First-principles data

Within PBEsol, diffusion of the Co vacancy along the coincidence interface of B20 CoSi(001) with Ru(0001) (domain matching at 5:15 surface unit cells, 11.6° twist, Ru carrying strains of 2.5% and -1.4%) (remark: the same calculation in r2SCAN missed its lab check; an idealized interface; not relaxed in its magnetic state; the interface was relaxed in a higher electronic state) is found to have an E_seg relative to the same defect in bulk CoSi (negative = bound) of -0.69 eV.